First-principles data

Bi_Mo in a-Mo$_2$C, mean over sites by RPBE on r2SCAN geometries (remark: not checked against measurements; a learned potential made the glass; some hops end in hardly any well; only 2 sites gave a value; sites were chosen for an easy hop of the host's atom) → barrier to hop into a neighbouring Mo vacancy 0.57 eV